{"formula": "rhombohedral MgScS2", "sg": "R-3m", "case": "neutral magnesium-site vacancy, 28-atom supercell, elemental reference states", "xc": "MACE-MPA-0 (machine-learned potential)", "energy of formation [eV]": -0.38}
{"formula": "BaTl2Cr2O8", "sg": "R-3m", "case": "neutral Tl-on-Cr antisite, 26-atom cell, from the pure elements", "xc": "HSE06", "remark": "doubtful: it includes the strain energy of another functional's geometry", "energy of formation [eV]": 10.58}
{"formula": "trigonal ordered PtSe1.6Te0.4", "sg": "P-3m1", "case": "neutral selenium-site vacancy (site 4 of 4), 45-atom supercell, elemental reference states", "xc": "vdW-DF3-opt2", "remark": "doubtful: it includes the strain energy of another functional's geometry", "energy of formation [eV]": 1.87}
{"formula": "monoclinic InAl2Sb3", "sg": "Pm", "case": "neutral indium-site vacancy (site 2 of 2), 24-atom supercell, elemental reference states", "xc": "r2SCAN", "remark": "doubtful", "energy of formation [eV]": 2.78}
{"formula": "Sc2AlSi2", "sg": "Immm", "case": "neutral Al vacancy, 40-atom cell, from the pure elements", "xc": "r2SCAN", "energy of formation [eV]": 1.72}
{"formula": "trigonal Cs2Y2S3Te", "sg": "P3m1", "case": "neutral sulfur-site vacancy (site 1 of 3), 32-atom supercell, elemental reference states", "xc": "r2SCAN", "energy of formation [eV]": 5.28}
{"formula": "Hf5Ta2C7", "sg": "P-1", "case": "neutral Ta-on-Hf antisite (site 2 of 3), 28-atom cell, from the pure elements", "xc": "PET-OMAD-S (machine-learned potential)", "energy of formation [eV]": 0.57}
{"formula": "Cu2CdSnS3Se", "sg": "Cm", "case": "neutral Se vacancy, 32-atom cell, from the pure elements", "xc": "LDA", "remark": "doubtful: it includes the strain energy of another functional's geometry", "energy of formation [eV]": 1.92}
{"formula": "La3IrAu", "sg": "Cmcm", "case": "neutral Ir vacancy, 30-atom cell, from the pure elements", "xc": "SevenNet-l3i5 (machine-learned potential)", "energy of formation [eV]": 1.89}
{"formula": "orthorhombic ordered Zr0.75Hf0.25O2", "sg": "Pmm2", "case": "neutral oxygen-site vacancy (site 2 of 6), 24-atom supercell, elemental reference states", "xc": "r2SCAN+rVV10", "remark": "doubtful: it includes the strain energy of another functional's geometry", "energy of formation [eV]": 6.45}
{"formula": "cubic NbCo4Ag", "sg": "F-43m", "case": "neutral silver-site vacancy, 24-atom supercell, elemental reference states", "xc": "PBEsol", "energy of formation [eV]": 1.87}
{"formula": "rhombohedral MgSnC2O6", "sg": "R-3", "case": "neutral carbon-site vacancy, 40-atom supercell, elemental reference states", "xc": "PBEsol", "energy of formation [eV]": 5.00}
{"formula": "orthorhombic ordered NbAs0.375P0.625", "sg": "Cmm2", "case": "neutral arsenic-site vacancy (site 1 of 2), 32-atom supercell, elemental reference states", "xc": "HSE06", "remark": "doubtful: it includes the strain energy of another functional's geometry", "energy of formation [eV]": 4.19}
{"formula": "tetragonal Cs2MgCdP2", "sg": "P-4m2", "case": "neutral phosphorus-site vacancy, 24-atom supercell, elemental reference states", "xc": "LDA", "remark": "doubtful: it includes the strain energy of another functional's geometry", "energy of formation [eV]": 2.63}
{"formula": "Zr10MnSb5", "sg": "C2", "case": "neutral Sb vacancy (next to 10 Zr), 32-atom cell, from the pure elements", "xc": "HSE06", "remark": "doubtful: it includes the strain energy of another functional's geometry", "energy of formation [eV]": 4.75}
{"formula": "monoclinic Ge5Si7", "sg": "P2", "case": "neutral germanium-site vacancy (site 3 of 3), supercell of 48 atoms, under germanium-rich conditions", "xc": "r2SCAN+SOC", "remark": "doubtful: it includes the strain energy of another functional's geometry", "energy of formation [eV]": 3.84}
{"formula": "Sr2Zn3InAl4", "sg": "P-4m2", "case": "neutral Zn vacancy (4-fold site), 30-atom cell, from the pure elements", "xc": "r2SCAN", "energy of formation [eV]": 1.17}
{"formula": "Ti6BP2", "sg": "P-62m", "case": "neutral P vacancy, 27-atom cell, from the pure elements", "xc": "HSE06", "remark": "doubtful: it includes the strain energy of another functional's geometry", "energy of formation [eV]": 5.55}
{"formula": "monoclinic Sc4In3AlN8", "sg": "Pm", "case": "neutral aluminum on the indium site (site 2 of 3), 32-atom supercell, elemental reference states", "xc": "r2SCAN", "energy of formation [eV]": -2.18}
{"formula": "rhombohedral Pt2NiGe4", "sg": "R-3m", "case": "neutral germanium-site vacancy (6-fold site), 28-atom supercell, elemental reference states", "xc": "HSE06", "remark": "doubtful: it includes the strain energy of another functional's geometry", "energy of formation [eV]": 1.83}
{"formula": "cubic TaRhCuGa", "sg": "F-43m", "case": "neutral tantalum-site vacancy, 32-atom supercell, elemental reference states", "xc": "MACE-MPA-0 (machine-learned potential)", "energy of formation [eV]": -0.60}
{"formula": "monoclinic Mn5Fe7Pd2Ni2", "sg": "Pm", "case": "neutral manganese on the palladium site (next to 10 Fe and 2 Mn), 32-atom supercell, elemental reference states", "xc": "PBEsol", "remark": "doubtful", "energy of formation [eV]": 0.77}
{"formula": "tetragonal YRhBi2", "sg": "P4/nmm", "case": "neutral yttrium-site vacancy, 32-atom supercell, elemental reference states", "xc": "r2SCAN+SOC", "remark": "doubtful: it includes the strain energy of another functional's geometry", "energy of formation [eV]": 2.82}
{"formula": "KGeF3", "sg": "P21/m", "case": "neutral K interstitial, 30-atom cell, from the pure elements", "xc": "HSE06", "remark": "doubtful: it includes the strain energy of another functional's geometry", "energy of formation [eV]": 1.00}